DFT results

Si diffusion along the coincidence interface of Mo(001) with TiN(001) (matched at 8:9 surface cells, rotated by 45°, TiN strained by -0.7% and -0.7%) was studied in PBEsol (remark: the same calculation in r2SCAN missed its lab check; an idealized interface), where its migration barrier of the pair of substitutional Si and a vacancy on Mo sites (along [010]) equals 2.71 eV, its migration barrier of the pair of substitutional Si and a vacancy on Mo sites (along [-100]) equals 2.71 eV, its migration barrier of the Si interstitial or interstitialcy (along [010]) equals 2.49 eV and its migration barrier of the Si interstitial or interstitialcy (along [-100]) equals 2.49 eV.
Within r²SCAN, Si diffusion along the Σ = 5 symmetrical [001] tilt boundary on the (210) plane in body-centred cubic Mo (remark: this method missed its lab check) is found to have a migration barrier of the pair of substitutional Si and a vacancy on Mo sites (along [001]) of 1.66 eV, a migration barrier of the pair of substitutional Si and a vacancy on Mo sites (along [1-20]) of 2.77 eV and a migration barrier of the Si interstitial or interstitialcy (along [001]) of 1.52 eV.